Computed values

* fcc Th (100)/cubic SrO (100): r2SCAN+rVV10 (remark: this method failed a lab check: work of separation) interfacial work of separation 1.43 J/m²
* Fm-3m BaF2(110) on F-43m InP(110): r2SCAN+rVV10 with HSE06 band edges E<sub>v</sub>(BaF<sub>2</sub>) - E<sub>v</sub>(InP) -5.31 eV, E<sub>c</sub>(BaF<sub>2</sub>) - E<sub>c</sub>(InP) 2.14 eV
* Hf<sub>3</sub>P (space group Cmcm, #63), (021)-oriented surface: r²SCAN vacuum work function 3.71 eV
* fcc Pd (111)/α2-Ti<sub>3</sub>Al (10-10), fit 3: r2SCAN+rVV10 interfacial work of separation 5.53 J/m², smallest cross-interface atomic separation 2.49 Å, work function difference (Pd minus Ti<sub>3</sub>Al) 1.78 eV
* fcc Au (111)/rhombohedral CaSnF<sub>6</sub> (01-12): r2SCAN+rVV10 (remark: this method failed a lab check: work of separation) interfacial work of separation 0.330 J/m²
* cubic CaO (100)/rhombohedral YOF (0001): r2SCAN+rVV10 interfacial work of separation 0.635 J/m², smallest cross-interface atomic separation 2.31 Å, dipole potential step across the interface -0.813 eV
* Ir(001) on LiNbO3(11−20) (lithium niobate structure): r2SCAN+rVV10 equilibrium interfacial distance d<sub>0</sub> 1.51 Å
* rock-salt NdS (100)/bcc Mo (110), fit 2: r2SCAN+rVV10 interfacial work of separation 1.94 J/m², smallest cross-interface atomic separation 2.58 Å, work function difference (NdS minus Mo) -2.12 eV
* P6/mmm LaCu2(10-10) on P42/mnm MgSb2O6(101): r2SCAN+rVV10 with HSE06 band edges (remark: this method failed a lab check: a barrier's change between two metals on one substrate) n-type barrier height -0.428 eV, p-type barrier height 3.70 eV
* PbHg<sub>3</sub>CdZn<sub>4</sub>Sn<sub>3</sub>O<sub>16</sub> (space group P2, #3): derived from HSE06 and from an estimate of the branch point (r2SCAN) shifted BPE referenced to the bottom of the conduction band 1.090 eV
* Sn(100) on TaN(110) (rock salt structure): r2SCAN+rVV10 equilibrium interfacial distance d<sub>0</sub> 2.12 Å
* Fm-3m Li2Te(111) on P63/mmc GaS(0001): r2SCAN+rVV10 interfacial work of separation 0.205 J/m², smallest cross-interface atomic separation 2.98 Å, dipole potential step across the interface 0.193 eV
* cubic NaF (100)/scheelite CaWO<sub>4</sub> (001) heterojunction: r2SCAN+rVV10 with HSE06 band edges E<sub>v</sub>(NaF) - E<sub>v</sub>(CaWO<sub>4</sub>) -1.63 eV, E<sub>c</sub>(NaF) - E<sub>c</sub>(CaWO<sub>4</sub>) 1.63 eV
* Fm-3m CaF2(111) on P4/nmm BiOBr(001): r2SCAN+rVV10 with HSE06 band edges E<sub>v</sub>(CaF<sub>2</sub>) - E<sub>v</sub>(BiOBr) -1.71 eV, E<sub>c</sub>(CaF<sub>2</sub>) - E<sub>c</sub>(BiOBr) 4.99 eV
* V5B6 (space group Cmmm), (101) surface: r²SCAN surface energy γ 3.36 J/m²
* bilayer with Mo<sub>x</sub>W<sub>1−x</sub>Se<sub>2</sub> (x = 0.75) on top of MoSe<sub>2</sub>: r2SCAN+rVV10 adhesion energy 17.3 meV Å⁻², interlayer distance d 3.54 Å, interlayer dipole step 0.0149 eV
* YGa<sub>3</sub> (space group Pm-3m, #221): r²SCAN mass density 6.46 g/cm^3, energy relative to the most stable decomposition products 53 meV per atom, cohesive energy 3.70 eV/atom, density of states at the Fermi level 0.43 per eV per atom
* Al on Si(110): r2SCAN with HSE06 band edges n-type barrier height 0.592 eV, p-type barrier height 0.527 eV [experiment: Al on Si: Schottky barrier for electrons 0.7 eV (n-type, evaporated Al contact, approximate), Schottky barrier for holes 0.58 eV (typical value, p-type)]
* bcc Ta (111)/InSe (0001) (P-6m2): r2SCAN+rVV10 (remark: this method failed a lab check: work of separation) interfacial work of separation 2.55 J/m²
* Nb (110) on polar orthorhombic hafnia-structured ZrO<sub>2</sub> (110): r2SCAN+rVV10 equilibrium interfacial distance d<sub>0</sub> 1.51 Å
* Mo (110) on Y<sub>2</sub>SiO<sub>5</sub> (−111): r2SCAN+rVV10 with HSE06 band edges n-type barrier height 2.41 eV
* TaNbN<sub>2</sub> (space group P-6m2, #187), partner: Zn(0001), face: (0 0 1): r2SCAN+rVV10 work of adhesion to Zn(0001) (r2SCAN+rVV10) 3.48 J/m²
* Ti<sub>5</sub>WOsB<sub>6</sub> (space group C2/m, #12): r²SCAN compression modulus 255 GPa
* cubic ZrMo<sub>2</sub> (100)/trigonal BaSb<sub>2</sub>O<sub>6</sub> (10-12) interface: r2SCAN+rVV10 with HSE06 band edges (remark: this method failed a lab check: a barrier's change between two metals on one substrate) n-type barrier height 0.359 eV, p-type barrier height 4.51 eV